B3LYP gives the point defect Bi_Mg in MgSc₂MoO₆ in R3 (substituted fraction x = 1/4) a calculated energy gap between occupied and unoccupied states of 2.062 eV, a M_tot per cell of 9 μ_B and a largest single-site spin moment (m_max) of 1.876 μ_B.